With r2SCAN+rVV10, we obtain for P6_3mc GaN ((0001) thin film under 0% biaxial strain) (remark: not checked against measurements) a κ$_{⊥}$ (static, perpendicular to c, fixed strain) of 9.54 and an ε$_{zz}$ (static, z ∥ c) at constant strain of 10.54.
Calculations on wurtzite AlN with Li on 4.17% of the cation sites and Hf on 8.33% of the cation sites (stress-free, one quasi-random Al42Hf4Li2N48 cell) with r2SCAN+rVV10 yield a κ$_{⊥}$ (static, perpendicular to c, fixed strain) of 8.33 and an ε$_{zz}$ (static, z ∥ c) at constant strain of 10.44.
With HSE06, we obtain for w-GaN:In with In at 50% of cation sites (fully relaxed, single Ga$_{24}$In$_{24}$N$_{48}$ SQS) (remark: not checked against measurements) a κ$_{⊥}$ (static, perpendicular to c, fixed strain) of 10.57 and an ε$_{zz}$ (static, z ∥ c) at constant strain of 11.80.
Calculations on w-ZnO:Be with Be at 8.33% of cation sites ((0001) epitaxial film, +2% biaxial strain, alloy modeled by one Zn$_{44}$Be$_{4}$O$_{48}$ SQS) with LDA (remark: not checked against measurements) yield a κ$_{⊥}$ (static, perpendicular to c, fixed strain) of 9.49 and an ε$_{zz}$ (static, z ∥ c) at constant strain of 10.32.
Calculations on Mg-Si co-doped wurtzite AlN with 8.33% Mg and 8.33% Si on the cation sites ((0001) epitaxial film, -1% biaxial strain, alloy modeled by one Al$_{40}$Mg$_{4}$Si$_{4}$N$_{48}$ SQS) with LDA (remark: not checked against measurements) yield a κ$_{⊥}$ (static, perpendicular to c, fixed strain) of 8.10 and an ε$_{zz}$ (static, z ∥ c) at constant strain of 9.53.
With LDA, we obtain for w-AlN:Nd with Nd at 33.3% of cation sites (fully relaxed, single Al$_{32}$Nd$_{16}$N$_{48}$ SQS) a κ$_{⊥}$ (static, perpendicular to c, fixed strain) of 13.01 and an ε$_{zz}$ (static, z ∥ c) at constant strain of 15.44.
With r2SCAN+rVV10, we obtain for wurtzite GaN with Ca on 8.33% of the cation sites and Zr on 8.33% of the cation sites ((0001) film at +2% biaxial strain, one quasi-random Ga40Ca4Zr4N48 cell) (remark: not checked against measurements) a κ$_{⊥}$ (static, perpendicular to c, fixed strain) of 11.21 and an ε$_{zz}$ (static, z ∥ c) at constant strain of 13.19.
With r2SCAN+rVV10, we obtain for Li-Al co-doped wurtzite ZnO with 8.33% Li and 8.33% Al on the cation sites (fully relaxed, single Zn$_{40}$Li$_{4}$Al$_{4}$O$_{48}$ SQS) (remark: not checked against measurements) a κ$_{⊥}$ (static, perpendicular to c, fixed strain) of 8.59 and an ε$_{zz}$ (static, z ∥ c) at constant strain of 9.68.